r²SCAN gives tetragonal Mo4Ru3Co (space group I4/mmm, no. 139) a density of 10.93 g/cm³, a mean distance to the nearest neighbour of 2.689 Å, a lattice constant a of 3.864 Å, a lattice constant c of 15.18 Å and a mean distance from the Mo site to its 14 nearest neighbours of 2.868 Å. GGA-PBEsol gives orthorhombic NbCo2Al6 (space group Fmmm, no. 69) (at the lattice parameters of NbRu2Al6) a density of states within about 0.2 eV of the Fermi level of 0.770 states/eV per atom. GGA-PBEsol gives LaIn3 (space group Pm-3m) (remark: without LO-TO splitting) a top optical phonon of 145 cm⁻¹. r²SCAN gives monoclinic Ca2Si3O8 (space group C2/m, no. 12) ((001) in-plane biaxial strain of -0.5%) an onset of strong absorption (10 per μm) of 6.841 eV, a reflectance at 589 nm of 7.695 %, a refractive index at 589 nm of 1.768, an extinction coefficient at 589 nm of 0.000, a refractive index at 193 nm of 2.050 and an extinction coefficient at 193 nm of 0.090.